a dielectric-dependent hybrid+SOC predicts that β-Ga1.75In0.25O3/β-Al0.75In0.5Ga0.75O3 grown on β-Ga2O3(001) has an electron barrier from the first layer into the second of 0.229 eV, a calculated first layer's gap of 4.86 eV and a calculated second layer's gap of 4.99 eV.
HSE06+SOC gives Si/Si0.75Ge0.15625Sn0.09375 on Si0.75Ge0.15625Sn0.09375(001) an electron barrier from the first layer into the second of 0.323 eV, a hole barrier from the first layer into the second of -0.207 eV and a calculated first layer's gap of 0.708 eV.
a dielectric-dependent hybrid+SOC gives β-In0.5Al1.5O3/β-AlGa0.75In0.25O3 grown on β-AlGa0.75In0.25O3(001) an electron barrier from the first layer into the second of -0.236 eV, a calculated first layer's gap of 6.13 eV and a calculated second layer's gap of 5.75 eV.
HSE06+SOC gives In0.5Ga0.5As0.9375Sb0.0625/AlSb0.4375As0.5625 grown on InP(001) an electron barrier from the first layer into the second of 0.821 eV, a hole barrier from the first layer into the second of 0.169 eV, a calculated first layer's gap of 0.562 eV and a calculated second layer's gap of 1.55 eV.
a dielectric-dependent hybrid+SOC predicts that SrZrO3/KNb0.25Ta0.75O3 grown on PbHfO3(001) (remark: this method failed a lab check: barrier for electrons) has an electron barrier from the first layer into the second of -2.07 eV.
HSE06+SOC predicts that GaSb/Mg0.625Hg0.375Se grown on GaSb(110) (remark: this method failed a lab check: barrier for electrons) has an electron barrier from the first layer into the second of -0.541 eV.
HSE06+SOC gives In0.0625Ga0.9375As/Al0.75Ga0.25As0.75Sb0.25 on GaAs(001) an electron barrier from the first layer into the second of 0.247 eV, a hole barrier from the first layer into the second of -0.00340 eV, a calculated first layer's gap of 1.19 eV and a calculated second layer's gap of 1.44 eV.
HSE06+SOC predicts that Cd0.6875Zn0.3125Se/Zn0.25Cd0.4375Mg0.3125Se grown on InP(001) has an electron barrier from the first layer into the second of 0.310 eV, a hole barrier from the first layer into the second of 0.263 eV, a calculated first layer's gap of 1.56 eV and a calculated second layer's gap of 2.13 eV.